DFT results

compound; space group; case; functional; remark; result
wurtzite GaN; -; Ge_Ga–H_i complex, defect charge of 0; r2SCAN; such values missed their lab check, which had only other elements; "average change in gallium 2p binding energy from its perfect-crystal value for 2 atoms 2.4 Å from the defect center (initial-state approximation) -0.07 eV; average change in gallium 2p binding energy from its perfect-crystal value for 2 atoms 2.7 Å from the defect center (initial-state approximation) 0.14 eV; average change in gallium 2p binding energy from its perfect-crystal value for 2 atoms 3.4 Å from the defect center (initial-state approximation) 0.03 eV; Ga 2p XPS binding energy shift from the pristine host (initial-state approximation, one atom 3.5 Å away from the defect center) 0.00 eV; Ga 2p XPS binding energy shift from the pristine host (initial-state approximation, one atom 4.0 Å away from the defect center) 0.11 eV"
beta-Ga2O3; C2/m; Ge on Ga's site next to interstitial O, charge -1, on the Ga site with 4 O at 1.84 to 1.87 Å; r2SCAN; such values missed their lab check, which had only other elements; "Ga 2p XPS binding energy shift from the pristine host (initial-state approximation, one atom 3.9 Å away from the defect center) -0.11 eV; Ga 2p XPS binding energy shift from the pristine host (initial-state approximation, one atom 4.7 Å away from the defect center) -0.74 eV"
ZB GaAs; -; As_Ga–N_As complex, defect charge of 0; r2SCAN; "such values missed their lab check, which had only other elements; one k-point can split like atoms by about 0.3 eV"; average change in gallium 2p binding energy from its perfect-crystal value for 3 atoms 2.6 Å from the defect center (initial-state approximation) -0.21 eV
InGaZnO4; P2/m; Ga_Zn defect, ordered rows of gallium and zinc, defect charge +1; r2SCAN; such values missed their lab check, which had only other elements; "Ga 2p XPS binding energy shift from the pristine host (initial-state approximation, one atom 0.0 Å away from the defect center) 0.63 eV; Ga 2p XPS binding energy shift from the pristine host (initial-state approximation, one atom 3.2 Å away from the defect center) 0.52 eV; mean Ga 2p BE shift vs. defect-free bulk in the initial-state approximation (4 atoms 3.3 Å from the defect centre, lower-valued of 2 groups at this distance) 0.40 eV; initial-state ΔEB(Ga 2p) w.r.t. perfect crystal (one atom at r = 3.3 Å from defect center, higher-valued of 2 site types at this r) 0.51 eV; mean Zn 2p BE shift vs. defect-free bulk in the initial-state approximation (2 atoms 3.3 Å from the defect centre, lower-valued of 2 groups at this distance) 0.35 eV; initial-state ΔEB(Zn 2p) w.r.t. perfect crystal (one atom at r = 3.3 Å from defect center, higher-valued of 2 site types at this r) 0.47 eV"